Computed values

Q: What does PBE0 give for S1 Sb1 Sc1 Se1 Te1 (No. 8) (remark: doubtful: it includes the strain energy of another functional's geometry)?
A: The mixing energy relative to SbScSe₂Te and SbScS₂Te in the Cm structure is 11.51 meV per atom.